Computed values

compound, system, functional, remark, result
Si(100)-(2×1):H with one H on each dimer atom, "etch step H(g) → H (on the site's own Si), with the surface's Ge-Si parted (the first reaction of H• near the Si-Si dimer bond of (*Ge)(*Si)(*SiH)SiH; Ge in place of one of the site's Si neighbours), in-plane supercell area: 1.18 nm2", r2SCAN+rVV10, this method missed its lab check on barriers; another bond may react more easily; no saddle was found; semilocal DFT tends to lower or remove radicals' barriers, transition-state energy relative to the initial state of the path 0.00 eV
"native oxide of tungsten, modeled as amorphous WO₃ with 4.1 OH per nm²", "reaction HfCp(OMe)3 → Hf(C5H5)(OMe)2* + OMe* (HfCp(OMe)3 = (cyclopentadienyl)trimethoxohafnium), 1.46 nm² periodic slab model", rev-vdW-DF2//r2SCAN+rVV10, r2SCAN+rVV10 missed its lab check on barriers; a lower path may exist; a structure isn't fully relaxed; one patch of a glass that a learned potential made; other bonds change too; the adsorbed molecule has a nearly broken bond, activation energy Ea referenced to the adsorbed state 0.41 eV
β-Si₃N₄(0001) slab capped with 6.0 NH₂/nm² and 6.0 NH/nm², "etch step (*N)2(*NH)Ge(NH2) + HF(g) → (*N)2(*NH)GeF + NH3(g) (HF replacing NH2; Ge in place of the reacting Si atom), lateral cell size: 1.50 nm²", RPBE//r2SCAN+rVV10, r2SCAN+rVV10 missed its lab check on barriers; a higher saddle may lie on the way; the saddle covers only a later part of the step, forward barrier from the adsorbed state 1.13 eV; ETS (relative to separated reactants) 0.61 eV
methylated amorphous SiO₂ with 2.8 Si-CH₃/nm² and 1.4 OH/nm² (model of SiOCH), "reaction O-H* + Si(nPr)(OMe)3 → O-Si(nPr)(OMe)2* + MeOH (Si(nPr)(OMe)3 = trimethoxy(propyl)silane), 1.45 nm² periodic slab model", optB88-vdW//r2SCAN+rVV10, r2SCAN+rVV10 missed its lab check on barriers; one patch of a glass that a learned potential made; the saddle covers only part of the step; the slab may have a lower form, activation energy Ea referenced to the adsorbed state 1.21 eV; apparent activation energy relative to the separated reactants -0.05 eV
"amorphous Si₂N₂O (1.7 NH₂/nm², 3.4 OH/nm², 3.4 NH/nm²)", "reaction N-H* + AsH3 → N-AsH2* + H2, 1.18 nm² periodic slab model", HSE06-D3(BJ)//r2SCAN+rVV10, r2SCAN+rVV10 missed its lab check on barriers; its edge-sharing tetrahedra may be unusually reactive; one patch of a glass that a learned potential made; the slab has a lower form, activation energy Ea referenced to the adsorbed state 2.23 eV; apparent activation energy relative to the separated reactants 1.84 eV
"Si₀.₇₅Ge₀.₂₅(001) 2×1 surface with spectator H adatoms away from the reaction site, its in-plane lattice fixed to that of Si (−1.0% strain)", "reaction SiH2Cl2(g) → SiH2Cl* + Cl* (dissociative adsorption; SiH2Cl goes to the Ge atom and Cl to the Si atom) at the two atoms of one dimer (bare Si and bare Ge), 2.36 nm² simulation cell", HSE06-D3(BJ)//r2SCAN+rVV10, r2SCAN+rVV10 missed its lab check on barriers; a barrierless path may exist; one random arrangement of the alloy, Ea (relative to the adsorbed state) 0.14 eV; TS energy vs. separated reactants -0.40 eV; reverse barrier 1.90 eV; overall energy barrier (largest rise from any state to a later one) 0.14 eV
Ge(111) with one Br on each top Ge atom, "etch step (*Ge)2GeBr2 + HBr(g) → (*Ge)GeBr3 + *GeH (HBr breaking the Ge-Ge back bond; once the site has reacted with 1 Br2), in-plane supercell area: 1.25 nm2", rev-vdW-DF2//r2SCAN+rVV10, r2SCAN+rVV10 missed its lab check on barriers; a barrierless path may exist; a higher saddle may lie on the way; an adsorbed atom starts beneath the surface; includes the strain of a crowded layer; other bonds change too; the saddle covers only a later part of the step, transition-state energy relative to the initial state of the path 1.03 eV; ETS relative to the separated reactants -0.98 eV
amorphous Al2O3 with 7.2 OH per nm², "reaction O-H* + Ru(C6H6)(chd) → O-Ru(C6H6)(chd·H)* (Ru(C6H6)(chd) = (benzene)(1,3-cyclohexadiene)ruthenium), 1.11 nm² cell", optB88-vdW//r2SCAN+rVV10, r2SCAN+rVV10 missed its lab check on barriers; a lower path may exist; includes a surface proton's move; one patch of a glass that a learned potential made; other bonds change too; the slab has a lower form, activation energy Ea referenced to the adsorbed state 0.83 eV